First-principles data

[vdW-DF-cx] Al₈Ni in I4/mmm, neutral Ni antisite on the Al site (Ni_Al) (next to 11 Al and 1 Ni), calculated in a cell of 27 atoms: density of electronic states g(E) within roughly 0.4 eV on either side of the Fermi level = 0.435 states/eV per atom
[BEEF-vdW] PdPtFe₂Si₂ in P4mm, substitutional Os on the Fe site (Os_Fe), site fraction 1/8: density of electronic states g(E) within roughly 0.4 eV on either side of the Fermi level = 0.607 states/eV per atom, degree of spin polarisation around EF = -61.14 %, cell spin magnetic moment = 14.43 Bohr magnetons, largest atomic spin magnetic moment = 2.143 Bohr magnetons
[r2SCAN] CrTiC in R3m, neutral Cr self-interstitial (Crᵢ), calculated in a cell of 36 atoms: density of electronic states g(E) within roughly 0.4 eV on either side of the Fermi level = 0.765 states/eV per atom
[r²SCAN+D3(BJ)] 2H-TaSe₂ in P6₃/mmc, substitutional Sc on the Ta site (Sc_Ta), site fraction 1/8 (remark: doubtful: the cells may differ in a second way, such as a distortion that only some of them made, so their differences needn't come from the stated change): density of electronic states g(E) within roughly 0.4 eV on either side of the Fermi level = 0.439 states/eV per atom
[HSE06] Zr2InAl in P4/mmm, Zn substituting for Al, 1 in 8: density of electronic states g(E) within roughly 0.4 eV on either side of the Fermi level = 0.528 states/eV per atom
[r²SCAN+rVV10] Ni₂Fe in P3̄m1, neutral Fe vacancy (V_Fe), calculated in a cell of 27 atoms: density of electronic states g(E) within roughly 0.4 eV on either side of the Fermi level = 0.889 states/eV per atom, degree of spin polarisation around EF = -67.56 %, cell spin magnetic moment = 35.95 Bohr magnetons, largest atomic spin magnetic moment = 2.986 Bohr magnetons
[HISS] SnGa₂In₉ in Pmmm, neutral Ga vacancy (V_Ga), calculated in a cell of 24 atoms: density of electronic states g(E) within roughly 0.4 eV on either side of the Fermi level = 0.391 states/eV per atom
[PBEsol] NbNa₂F₆ in P4₂/mnm: density of electronic states g(E) within roughly 0.4 eV on either side of the Fermi level = 0.923 states/eV per atom
[HSE06] FeAl3Si2 in I4cm: density of electronic states g(E) within roughly 0.4 eV on either side of the Fermi level = 0.177 states/eV per atom
[BEEF-vdW] WTa₃Ca₃N₈ in R3̄m, substitutional O on the N site (O_N) (6-fold site), site fraction 1/16: density of electronic states g(E) within roughly 0.4 eV on either side of the Fermi level = 0.407 states/eV per atom
[r²SCAN-L] L12 Cu₃Pd, substitutional vanadium on the Cu site, site fraction 1/24: density of electronic states g(E) within roughly 0.4 eV on either side of the Fermi level = 0.385 states/eV per atom, degree of spin polarisation around EF = 16.10 %, cell spin magnetic moment = 1.192 Bohr magnetons, largest atomic spin magnetic moment = 1.197 Bohr magnetons
[r2SCAN] La₄Sb₃O₄ in C2: density of electronic states g(E) within roughly 0.4 eV on either side of the Fermi level = 0.161 states/eV per atom
[optB88-vdW] PdTiMg in P4/nmm: density of electronic states g(E) within roughly 0.4 eV on either side of the Fermi level = 0.614 states/eV per atom
[HSE06] Zr₂Si₂TeSe in P4mm, substitutional In on the Si site (In_Si), site fraction 1/8: density of electronic states g(E) within roughly 0.4 eV on either side of the Fermi level = 0.195 states/eV per atom
[HSE06] Y₄C₅ in Pbam, substitutional Hf on the Y site (Hf_Y) (5-fold site), site fraction 1/16 (remark: doubtful: the cells may differ in a second way, such as a distortion that only some of them made, so their differences needn't come from the stated change): density of electronic states g(E) within roughly 0.4 eV on either side of the Fermi level = 0.219 states/eV per atom
[SG4] ZrTe in P-6m2, Hf substituting for Zr, 1 in 18: density of electronic states g(E) within roughly 0.4 eV on either side of the Fermi level = 0.270 states/eV per atom
[r²SCAN+SOC] Ta2Nb3VC3 in P3m1: density of electronic states g(E) within roughly 0.4 eV on either side of the Fermi level = 0.372 states/eV per atom
[r2SCAN] CoLa in R3̄m, substitutional Au on the Co site (Au_Co), site fraction 1/14: density of electronic states g(E) within roughly 0.4 eV on either side of the Fermi level = 1.350 states/eV per atom
[HSE06] Ti₂WS₆ in P3̄1m: density of electronic states g(E) within roughly 0.4 eV on either side of the Fermi level = 0.155 states/eV per atom, degree of spin polarisation around EF = 75.81 %, largest atomic spin magnetic moment = 1.305 Bohr magnetons
[mBEEF] Sn₅Si₃C₄Ge₄ in Cm: density of electronic states g(E) within roughly 0.4 eV on either side of the Fermi level = 0.059 states/eV per atom
[OFR2] TaZrK₂O₆ in Fm3̄m, substitutional Hf on the Zr site (Hf_Zr), site fraction 1/4: density of electronic states g(E) within roughly 0.4 eV on either side of the Fermi level = 0.484 states/eV per atom
[r2SCAN] SrPtGa3 in I4mm: density of electronic states g(E) within roughly 0.4 eV on either side of the Fermi level = 0.397 states/eV per atom
[r2SCAN] Pt₉Ti₂Ge in P4/mmm, neutral Ti antisite on the Pt site (Ti_Pt) (site 2 of 4), calculated in a cell of 24 atoms: density of electronic states g(E) within roughly 0.4 eV on either side of the Fermi level = 0.599 states/eV per atom
[rVV10] MoTiW₂Te₈ in P6̄m2, neutral Te vacancy (V_Te) (site 4 of 4), calculated in a cell of 36 atoms: density of electronic states g(E) within roughly 0.4 eV on either side of the Fermi level = 0.186 states/eV per atom